Calculated properties

HSE06 predicts that interstitial Li in alpha-quartz SiO2 (space group P3221) (charge 0, spin 1/2, about C1 symmetry, nucleus: Si with 4 O at 1.65 to 1.76 Å, with the most spin) (remark: this charge is never the stable one; its structure isn't quite that of the measured centre; the isotropic part lacks core polarization) has a ²⁹Si Fermi contact term of -1031 MHz and a b(²⁹Si) (A∥ = a + 2b) of -39.5 MHz.
HSE06 predicts that the Ga(Si)–Fe(i) center in silicon (charge +1, spin 2, about Cs symmetry, nucleus: Si with 4 Si at 2.36 to 2.40 Å and 1 Fe at 2.89 Å, 2.89 Å from the atom with the most spin, mean of 2 alike) (remark: the isotropic part lacks core polarization) has a ²⁹Si Fermi contact term of -5.46 MHz and a b(²⁹Si) (A∥ = a + 2b) of -0.58 MHz.
DD-PBE0 on HSE06 geometries gives the As(Si) defect in β-silicon nitride (space group P63/m) (charge 0, spin 1/2, about Cs symmetry, nucleus: Si with 4 N at 1.73 Å, 3.13 Å from the atom with the most spin) (remark: this charge is never the stable one; the isotropic part lacks core polarization) a ²⁹Si Fermi contact term of -17.6 MHz and a b(²⁹Si) (A∥ = a + 2b) of -1.51 MHz.
DD-PBE0 on HSE06 geometries gives the V(Ge)–V(Si) center in zinc-blende SiGe (space group F-43m) (an ordered alloy, charge +1, spin 1/2, about Cs symmetry, nucleus: Si with 4 Ge at 2.39 to 2.42 Å, 3.94 Å from the atom with the most spin, mean of 2 alike) (remark: the isotropic part lacks core polarization) a ²⁹Si Fermi contact term of -18.4 MHz and a b(²⁹Si) (A∥ = a + 2b) of -2.86 MHz.
r²SCAN on HSE06 geometries gives the V(C)–V(Si) center in 4H-silicon carbide (4H polytype, charge -3, spin 1/2, on the hexagonal site of C and the quasi-cubic site of Si, about Cs symmetry, nucleus: Si with 3 C at 1.90 to 1.95 Å, 3.06 Å from the atom with the most spin, mean of 2 alike) (remark: the isotropic part lacks core polarization) a ²⁹Si Fermi contact term of -65.3 MHz and a b(²⁹Si) (A∥ = a + 2b) of -10.4 MHz.
r²SCAN on HSE06 geometries predicts that the Fe(Si) defect in orthorhombic disilicon dinitride oxide (space group Cmc21) (charge +1, spin 3/2, about C1 symmetry, nucleus: Si with 1 O at 1.61 Å and 3 N at 1.71 to 1.76 Å, 2.99 Å from the atom with the most spin) (remark: the ground state is unsure; the isotropic part lacks core polarization) has a ²⁹Si Fermi contact term of -4.23 MHz and a b(²⁹Si) (A∥ = a + 2b) of -0.83 MHz.
DD-PBE0 on HSE06 geometries gives the Ge(Hf) defect in zircon-type hafnium silicate (charge -1, spin 1/2, about C2v symmetry, nucleus: Si with 4 O at 1.62 to 1.63 Å, 3.7 Å from the atom with the most spin, mean of 2 alike) (remark: this charge is never the stable one; the isotropic part lacks core polarization) a ²⁹Si Fermi contact term of -13.0 MHz and a b(²⁹Si) (A∥ = a + 2b) of -1.55 MHz.